K3BiPu2O9 (space group Cm)
functional: r²SCAN
magnetic moment: 0.00 μB/atom

Fe3Ca2O8 (space group P-1)
functional: r2SCAN+U
magnetic moment: 0.00 μB/atom

Pd6FeMg (space group P4/mmm)
functional: r²SCAN
magnetic moment: 0.59 μB/atom

C13H11CuNO4 (space group Cc)
functional: r2SCAN+rVV10
magnetic moment: 0.03 μB/atom

Ru2FeRbO8 (space group C2/m)
functional: r2SCAN+U
magnetic moment: 0.00 μB/atom

Ir2AgF11 (space group I4/mcm)
functional: r²SCAN
magnetic moment: 0.00 μB/atom

MnZn6Ga (space group Amm2)
functional: r²SCAN
magnetic moment: 0.00 μB/atom

RbGdMnTe3 (space group Cmcm)
functional: r2SCAN+rVV10
magnetic moment: 0.00 μB/atom

InCeOSe2 (space group P4/nmm)
functional: r²SCAN
magnetic moment: 0.00 μB/atom

Eu2ZnGa (space group Fm-3m)
functional: r²SCAN
magnetic moment: 0.00 μB/atom

Ni5Li2O10 (space group C2/m)
functional: r2SCAN+U
magnetic moment: 0.12 μB/atom

ZnCo2V (space group Fm-3m)
functional: r²SCAN
magnetic moment: 0.00 μB/atom